DFT results

With r²SCAN, we obtain for AuCs2H2I [No. 123] (carriers: electrons, per-atom: 0.1) a r2SCAN superconducting transition temperature at a doping of 0.1 electrons per atom of 0.0 K, an anisotropic Tc at a doping of 0.1 electrons per atom (r2SCAN) of 0.0 K, an electron-phonon coupling strength calculated with r2SCAN for 0.1 added electrons per atom of 0.23 and a logarithmic average phonon frequency ω_log at a doping of 0.1 electrons per atom in r2SCAN of 5.7 meV.